Simulation summary

compound	symmetry	case	theory	remark	density of states within about 0.4 eV of the Fermi level [states/eV per atom]
GaB2As3	P3m1	neutral F interstitial, 36-atom cell	DFT-PBEsol	-	0.063
trigonal Hf2TiCN2	P3m1, no. 156	Si substituting for C, 1 in every 4 substituted	DFT (LDA)	-	0.299
MgY2NiAg	Cmmm	-	DFT (LDA)	-	0.711
WMoTe4	-	nanosheet	DFT-PBE	-	0.249
rhombohedral Li2AuAlAs2	R3m, no. 160	neutral missing Li atom (4-fold site), calculated in a cell of 24 atoms	revPBE+D3(BJ)	-	0.125
W2C	Pbcn	neutral C interstitial, 24-atom cell	DFT-r2SCAN	-	0.471
monoclinic PtPdGeSi	P2_1/m, no. 11	-	DFT-PBE	-	0.282
fluorite-type AuGa2	-	-	DFT-PBEsol	doubtful	0.285